compound & case & method & remark & result \\
\hline
bare Ti(0001) & C atom (in C5H7O; bonded to 2 C, and to 3 Ti of the surface) of reacted acetylacetone (enol) (split into C5H7O (on Ti), O (on Ti) and H (on Ti)), coverage 0.84 per nm² & r2SCAN ΔSCF on r2SCAN+rVV10 geometries & not checked against measurements; other products may be lower & core-level C 1s binding-energy shift (relative to C bonded to O and 2 C in gaseous Hacac, 1.25, 1.43 and 1.50 Å from its heavy neighbours, after adding the adsorbate-free surface's work function) -4.74 eV; initial-state part of the C 1s shift (relative to C bonded to O and 2 C in gaseous Hacac, 1.25, 1.43 and 1.50 Å from its heavy neighbours, after adding the adsorbate-free surface's work function) -1.01 eV; final-state (screening) part of the C 1s shift (relative to C bonded to O and 2 C in gaseous Hacac, 1.25, 1.43 and 1.50 Å from its heavy neighbours, after adding the adsorbate-free surface's work function) -3.73 eV \\
vapor-phase ligand metathesis of PtF$_6$ with SiH$_2$Cl$_2$ giving PtClF$_5$ and SiH$_2$ClF & - & PBE0-D3(BJ)//ωB97X-D3(BJ) & not checked against measurements; a lower saddle may exist; strong spin-orbit coupling is left out & enthalpy change from the isolated reactants to the transition state of step 1 of 2 on the S = 1 surface at 298 K -47.5 kJ/mol \\